second intermediate in the aqueous cleavage of the Si-Ge bond of Si(OH)-Ge at a corner of a ten-atom cage cut from silicon and capped with H, as on a (111) face, with Si elsewhere (a cluster model of SiGe) by HF, 3 further explicit waters, etchant at 1 mol/L, associative path; at this point: with the bond broken and a new group on the center; B3LYP-D4/C-PCM; Si–Ge(leaving group) distance 3.902 angstrom; interatomic distance between Si and F in the new bond 1.659 angstrom; entering group–reaction centre–leaving group bond angle 178 degrees
transition state 3 of the Si(GeH3)2(OH)-GeH3 + NH2O⁻ reaction in water (Si–Ge scission pathway, cluster model of SiGe), 3 further explicit waters, etchant at 1 mol/L, associative path; at this point: H transfer; B3LYP-D4/C-PCM; Si–Ge(leaving group) distance 4.119 angstrom; imaginary frequency (absolute value) 1285 1/cm
TS1 for Si-Ge cleavage of Si(OH)3-Ge(SiH3)3 (SiGe cluster model) by aqueous F⁻, 3 further explicit waters, etchant at 1 mol/L, associative path; at this point: Si-F forms; B3LYP-D4/C-PCM; Si–Ge(leaving group) distance 2.384 angstrom; imaginary frequency (absolute value) 151 1/cm; Si-F distance (forming bond) 2.244 angstrom; bond angle between the attacking and departing groups 81 degrees
first intermediate of Si-Ge bond rupture by H2O aided by H3PO4 in SiH(OH)2-GeH3 (cluster representation of SiGe) in water, 3 further explicit waters, etchant at 1 mol/L, associative path; at this point: adduct; B3LYP-D4/C-PCM; Si–Ge(leaving group) distance 2.425 angstrom
second intermediate in the aqueous cleavage of the Si-Ge bond of SiH2(OH)-GeH3 (a cluster model of SiGe) by F⁻ with NH4⁺, 3 further explicit waters, etchant at 1 mol/L, its parts already together, associative path; at this point: with the bond broken and a new group on the center; B3LYP-D4/C-PCM; Si–Ge(leaving group) distance 4.250 angstrom; interatomic distance between Si and F in the new bond 1.636 angstrom; entering group–reaction centre–leaving group bond angle 95 degrees
intermediate 2 for HF2⁻/NH4⁺ cleavage of the Si–Ge bond in Si(GeH3)2(OH)–GeH3, a cluster model of SiGe, in water, 3 further explicit waters, etchant at 1 mol/L, its parts already together, associative path; at this point: with the bond broken and a new group on the center; B3LYP-D4/C-PCM; Si–Ge(leaving group) distance 4.405 angstrom; interatomic distance between Si and F in the new bond 1.644 angstrom; entering group–reaction centre–leaving group bond angle 94 degrees
third transition state along the aqueous fluorine anion (F⁻) etching pathway of SiGe, modeled as Si-Ge bond cleavage in the Si(GeH3)(OH)2-GeH3 cluster, 6 further explicit waters, etchant at 1 mol/L, associative path; at this point: H transfer; B3LYP-D4/C-PCM; Si–Ge(leaving group) distance 4.151 angstrom; imaginary frequency (absolute value) 1213 1/cm